Calculated properties

When BaPb3F8 (space group Pm-3m, #221) is calculated with SCAN (remark: doubtful: it includes the strain energy of another functional's geometry), the enthalpy of formation is -3.0 eV/atom.
We ran GGA-PBEsol on RbHg2InSe4 (space group I222, #23) and found that its enthalpy of formation is -0.5 eV/atom.
When InGa4BSb6 (space group P3m1, #156) is calculated with r²SCAN+D3(BJ), the enthalpy of formation is 0.0 eV/atom.
We ran MACE-MPA-0 (machine-learned potential) on ScLu2AlO6 (space group C2/m, #12) and found that its enthalpy of formation is -3.5 eV/atom.